Calculated properties

When Sc$_{5}$Co [C2/m] (under biaxial strain of -0.5% in the (001) plane) is calculated with PET-OMat-S (machine-learned potential), the energy relative to the unstrained structure is 0.385 meV atom⁻¹ and the mean in-plane stress (negative in compression) is -0.581 GPa.
We ran PET-OMat-S (machine-learned potential) on B$_{4}$BiAsSb$_{2}$ [Amm2] (under biaxial strain of -1.6% in the (001) plane) and found that its energy relative to the unstrained structure is 5.943 meV atom⁻¹ and its mean in-plane stress (negative in compression) is -3.393 GPa.
When C5H5ClIN [P21/m] (-2.25% uniaxial strain along [001]) is calculated with rVV10, the energy relative to the unstrained structure is 0.361 meV atom⁻¹ and the σ$_{uniaxial}$ (tensile > 0) is -0.370 GPa.
When SrZnBiF [P4/nmm] (under biaxial strain of +1% in the (001) plane) is calculated with DFT-r2SCAN, the energy relative to the unstrained structure is 1.210 meV atom⁻¹ and the mean in-plane stress (negative in compression) is 0.793 GPa.
We ran DFT-r2SCAN on Sr$_{2}$LuBiO$_{6}$ [C2/m] (under biaxial strain of -1.6% in the (010) plane) and found that its energy relative to the unstrained structure is 7.391 meV atom⁻¹ and its mean in-plane stress (negative in compression) is -4.809 GPa.
We ran MACE-MPA-0 (machine-learned potential) on CoNiAgCu [Pmm2] (uniaxial strain ∥ [001]: +0.5%) and found that its energy relative to the unstrained structure is 0.146 meV atom⁻¹ and its σ$_{uniaxial}$ (tensile > 0) is 0.708 GPa.
When Ag$_{2}$CaSiS$_{4}$ [Pmn2$_{1}$] (under biaxial strain of +3% in the (001) plane) is calculated with DFT (LDA), the energy relative to the unstrained structure is 9.614 meV atom⁻¹ and the mean in-plane stress (negative in compression) is 2.504 GPa.
We ran WC on alpha-AgGaO$_{2}$ (+1.6% strain along [0001], no Poisson relaxation) and found that its energy relative to the unstrained structure is 3.972 meV atom⁻¹ and its σ$_{uniaxial}$ (tensile > 0) is 6.486 GPa.
When Ru$_{3}$Ir$_{4}$Co [Amm2] (uniaxial strain ∥ [100]: +1.5%) is calculated with MACE-MPA-0 (machine-learned potential), the energy relative to the unstrained structure is 4.074 meV atom⁻¹ and the σ$_{uniaxial}$ (tensile > 0) is 6.284 GPa.
When K$_{4}$Na$_{2}$SbBi [P$\bar{6}$m2] (uniaxial strain ∥ [1$\bar{1}$00]: -3.6%) is calculated with revTPSS, the energy relative to the unstrained structure is 4.121 meV atom⁻¹ and the σ$_{uniaxial}$ (tensile > 0) is -1.006 GPa.
We ran DFT-r2SCAN on Ru$_{3}$OsTe$_{4}$Se$_{4}$ [C2/m] (uniaxial strain ∥ [100]: -0.75%) and found that its energy relative to the unstrained structure is 0.552 meV atom⁻¹ and its σ$_{uniaxial}$ (tensile > 0) is -1.069 GPa.
When Ca$_{2}$GeS$_{4}$ [P2$_{1}$/m] (uniaxial strain ∥ [001]: +2.4%) is calculated with DFT-r2SCAN, the energy relative to the unstrained structure is 2.654 meV atom⁻¹ and the σ$_{uniaxial}$ (tensile > 0) is 1.622 GPa.
We ran SevenNet-l3i5 (machine-learned potential) on BaLaPd2P2 [P-3m1] (-3.6% biaxial strain in the (0001) plane, other dimensions held) and found that its energy relative to the unstrained structure is 45.29 meV atom⁻¹ and its mean in-plane stress (negative in compression) is -9.892 GPa.
When tetrataenite (NiFe) (under +2.25% shear between [001] and [110]) is calculated with MACE-MPA-0 (machine-learned potential), the energy relative to the unstrained structure is 2.069 meV atom⁻¹ and the shear stress τ is 2.588 GPa.
When As2S3 [P-1] (+1.5% uniaxial strain along [010]) is calculated with PET-MAD-S 1.6+D3(BJ) (machine-learned potential), the energy relative to the unstrained structure is 0.394 meV atom⁻¹ and the σ$_{uniaxial}$ (tensile > 0) is 0.277 GPa.
We ran DFT-PBEsol on Pd$_{2}$Au$_{8}$InSn [P$\bar{1}$] (under biaxial strain of -1.5% in the (001) plane) (remark: doubtful) and found that its energy relative to the unstrained structure is 3.238 meV atom⁻¹.
When PtNi6Au [P4/mmm] (-2.25% biaxial strain in the (001) plane, other dimensions held) is calculated with DFT-PBEsol (remark: doubtful), the energy relative to the unstrained structure is 19.91 meV atom⁻¹.
When Hf$_{3}$NbO$_{8}$ [Cmmm] (uniaxial strain ∥ [010]: +4.5%) is calculated with PET-MAD-S 1.6 (machine-learned potential), the energy relative to the unstrained structure is 36.18 meV atom⁻¹ and the σ$_{uniaxial}$ (tensile > 0) is 23.71 GPa.
We ran DFT-PBEsol on WTeO$_{6}$ [Cmmm] (under biaxial strain of -1.6% in the (100) plane) and found that its energy relative to the unstrained structure is 11.81 meV atom⁻¹ and its mean in-plane stress (negative in compression) is -8.081 GPa.
We ran rigid-ion Morse (force field) on pseudobrookite MgTi$_{2}$O$_{5}$ (under +1.8% shear between [010] and [100]) and found that its energy relative to the unstrained structure is 0.823 meV atom⁻¹ and its shear stress τ is 1.260 GPa.
We ran DFT-r2SCAN on SrCuO$_{6}$I [P$\bar{3}$1c] (under biaxial strain of -3% in the (0001) plane) (remark: doubtful) and found that its energy relative to the unstrained structure is 19.35 meV atom⁻¹.
We ran rev-vdW-DF2 on Zr2TiS4Se2 [P3m1] (+1% uniaxial strain along [11-20]) and found that its energy relative to the unstrained structure is 0.685 meV atom⁻¹ and its σ$_{uniaxial}$ (tensile > 0) is 1.103 GPa.
When In7GaP5Sb3 [R3m] (-0.75% biaxial strain in the (0001) plane) is calculated with DFT-HSE06, the energy relative to the unstrained structure is 1.279 meV atom⁻¹ and the mean in-plane stress (negative in compression) is -0.976 GPa.
When SrCaIrRh$_{3}$ [R3m] (under biaxial strain of +3% in the (11$\bar{2}$0) plane) is calculated with PET-MAD-S 1.6 (machine-learned potential), the energy relative to the unstrained structure is 19.65 meV atom⁻¹ and the mean in-plane stress (negative in compression) is 5.391 GPa.